lime (CaO) / DD-r2SCANH / smallest vertical gap relative to the band gap E_g, both from DD-r2SCANH: 0.43 eV
cobalt platinum carbide (Co3PtC) [Pm-3m, no. 221] / DFT (r2SCAN) / modulus of elasticity in shear: 106 GPa / tensile modulus: 275 GPa
BaFe4Sb12 [Im-3], (100) surface / DFT (r2SCAN) (remark: on the BaSb4 side of (100), O next to Ba, H to Ba and Sb) / r2SCAN H2O(g) dissociative chemisorption barrier: 0.36 eV / kinetic barrier to dissociation of surface-bound H2O with the r2SCAN meta-GGA: 1.06 eV / transition-state energy E_TS for dissociative adsorption of H2O (r²SCAN): 0.36 eV
Na7AgSi8O8N8 [P1, no. 1] / r2SCAN+rVV10 / total magnetic moment per atom: 0.00 μB/atom
yttrium hafnium niobium nitride (Y2Hf2NbN6) [C2/m, no. 12] / DFT (r2SCAN) / mass density: 8.03 g cm⁻³ / decomposition energy ΔE_d (compound minus competing phases): 75 meV/atom / cohesive energy: 6.83 eV/atom / density of states at the Fermi level: 0.18 per eV per atom
iron niobium oxide (FeNb2O3) [P4/mmm, no. 123] / DFT (PBEsol) / mean atomic volume: 11.5 A^3/atom
KBa6GdZr2Ti6O24 [Cm, no. 8] / DFT (r2SCAN) / K_0: 128 GPa
copper niobium oxide (Cu3Nb4O11) [R-3c, no. 167] / DFT (r2SCAN) / mean atomic volume: 11.8 A^3/atom
Li2Ga2TiGeO8 [R3, no. 146] / DFT (r2SCAN) / ΔH_f: -2.36 eV/atom
K6Li4Ba5Mg5H30 [P1, no. 1] / DFT (r2SCAN) / modulus of elasticity in shear: 26 GPa / tensile modulus: 62 GPa
intermetallic LuCoAl (101) surface [Pnma, no. 62] / RPBE / RPBE ΔE_ads(*N): -1.30 eV
V4Mo3Tc [Pmmm] / DFT (r2SCAN) / mass density: 8.44 g cm⁻³ / decomposition energy ΔE_d (compound minus competing phases): 196 meV/atom / cohesive energy: 5.27 eV/atom / density of states at the Fermi level: 0.92 per eV per atom
intermetallic Ba2NdAg2 [P4/mbm, no. 127] / DFT (PBEsol) / ΔH_f: -0.10 eV/atom
scandium platinum arsenide (Sc4Pt7As6) [Im-3m, no. 229], (111) slab / DFT (r2SCAN) / surface energy γ: 0.47 J/m2
YAgBi22Al8O48 [P1, no. 1] / r2SCANh / total magnetic moment per atom: 0.00 μB/atom
Cs2BaZn4Ga4Sb8O32 [P-4] / a learned potential, on slabs that it relaxed and DFT didn't / Wulff-averaged surface energy from slabs optimized by a machine learning interatomic potential without DFT relaxation: 0.64 J/m2 / fractional contribution of the dominant facet family to the Wulff surface area, using MLFF-relaxed rather than DFT-relaxed slabs: 80 % / equilibrium morphology flatness from MLFF-optimised slabs without DFT re-optimisation: 1 / elongation of the equilibrium crystal shape from slabs relaxed with a machine-learned potential rather than DFT: 2.62 / equilibrium morphology sphericity (slabs optimised by ML potential, not by DFT): 0.77
Sn4SF6 [R3, no. 146] / r2SCAN+rVV10 / calculated E_g: 2.73 eV
intermetallic Tm2Ru2Sn (11-1) surface [C2/c, no. 15] / DFT (r2SCAN) (remark: on (11−1), with the saddle 0.79 eV below the gas) / r2SCAN N2(g) dissociative chemisorption barrier: 0.00 eV
KIr2B2 [I4/mmm] / DFT (r2SCAN) / mass density: 8.12 g cm⁻³ / decomposition energy ΔE_d (compound minus competing phases): -64 meV/atom / cohesive energy: 5.83 eV/atom / density of states at the Fermi level: 0.24 per eV per atom
cadmium aluminum tin arsenide (CdAl2SnAs4) [I-4, no. 82] / r2SCAN+rVV10 / mean atomic volume: 25.1 A^3/atom
La8Ga16O35Te [Cm, no. 8] / r2SCANh / total magnetic moment per atom: 0.00 μB/atom
Zr5In7Al5Sn3 [F222] / DFT-LDA / mass density: 7.40 g cm⁻³ / decomposition energy ΔE_d (compound minus competing phases): 48 meV/atom / density of states at the Fermi level: 0.23 per eV per atom
intermetallic FeNiAl2 (111) surface [Fm-3m, no. 225] / DFT (r2SCAN) / surface energy γ: 2.16 J/m2
MgSnO3 [P-31c] / DD-RSH-CAM with spin-orbit coupling / calculated smallest vertical gap relative to the band gap E_g, both from DD-RSH-CAM: 0.00 eV